compound	space group	functional	remark	ΔE_mix vs. F-43m BeSe and F-43m BeS [meV per atom]
ordered BeSe₀.₇₅S₀.₂₅	#215	HSE06 hybrid DFT	doubtful: it includes the strain energy of another functional's geometry	11.68